Computed values

In4TeSe2S [Cm], under biaxial strain of -1.5% in the (100) plane by r2SCAN+D3(BJ) → volume 30 Å³ per atom
V2Al3 [C2/m] by r2SCAN → volume 14 Å³ per atom
Co2Si [P-62m] by PBEsol+DMFT → largest lasting moment of a d shell in the paramagnet 0.399 μB, largest instantaneous moment of a d shell 1.449 μB, mass enhancement of the quasiparticles 1.745
ordered In2.5Ga0.5S4 [I-4], P = 4 GPa by r2SCAN → lattice constant a 8.834 Å, lattice constant c 7.665 Å, density 4.999 g/cm³, mean distance to the nearest neighbour 2.467 Å, shortest distance from In to its first shell of neighbours 2.504 Å, longest distance from In to its first shell of neighbours 2.839 Å
CaB2TiO6 [R-3c] by MACE-MPA-0 (machine-learned potential) → formation energy -3.0 eV per atom
TiTa3N4 [P-6m2] by PBEsol → resistivity at 300 K 37 μΩ cm
ordered Sn0.125Ge0.625Si0.25 [R3m] by HSE06 → computed smallest direct gap 0.565 eV
CsKRb2Mg4Bi4 [I4mm] by PBEsol → formation energy -0.5 eV per atom